Within BEEF-vdW, a slab cut parallel to the (101) plane of intermetallic Pt4Ag (about 10 Å thick ({531} on the underlying cubic axes), with Ni for the outermost Pt) is found to have a DOS within ~0.2 eV of E_F of 1.232 states/eV per atom, a spin polarization around the Fermi energy of -21.30 % and a largest local magnetic moment (spin contribution) of 0.833 Bohr magnetons. Within DFT-PBEsol, the Mo_Mn defect in intermetallic Mn3Co (P6_3/mmc) (1 in 18) is found to have a DOS within ~0.4 eV of E_F of 1.137 states/eV per atom. A neutral Al vacancy (site 4 of 9) in Pt5NiAl9 (P3m1) (45-atom cell, from the pure elements) was studied in optB86b-vdW (remark: doubtful: it includes the strain energy of another functional's geometry), where its E_form equals 2.18 eV. The (001) surface of B-O5Ta2 (10.7 Å film) was studied in r2SCAN-L, where its EA equals 5.26 eV. In experiments on O5Ta2 (phase not stated), the electron affinity is 3.3 eV.